{"compound": "low-density a-InGaZnO₄ model with ρ = 5.53 g·cm⁻³", "system": "In atom (neighbours O at 2.09, 2.10, 2.13 and 2.18 Å; nearest metal In at 3.04 Å; 2.18 Å from the defect) at an O vacancy (charge +1; the missing O was bonded to 4 In; nearest metals In at 2.2 Å, In at 2.3 Å, In at 2.5 Å, In at 2.5 Å and Ga at 3.5 Å)", "method": "r2SCAN meta-GGA", "remark": "not checked against measurements; a learned potential made the glass; this method's Ga and In couplings were 30 to 70% too small in two measured radicals; the isotropic part lacks core polarization; this form is never the stable one in HSE06", "A_iso(¹¹⁵In) [MHz]": 1828, "principal hyperfine parameter Aii of ¹¹⁵In (smallest in magnitude) [MHz]": 1786, "principal value of A(¹¹⁵In) with the second-largest magnitude [MHz]": 1792, "¹¹⁵In hyperfine coupling tensor principal component (largest in magnitude) [MHz]": 1906}